formula; symmetry; method; shear modulus (VRH average) [GPa]; E_Hill [GPa]; elastic constant C11 [GPa]; elastic constant C12 [GPa]; elastic constant C13 [GPa]; elastic constant C33 [GPa]
TiNi2Si3; No. 139; PET-OMat-S (machine-learned potential); 76.32; 196.1; 246.5; 60.70; 121.6; 294.7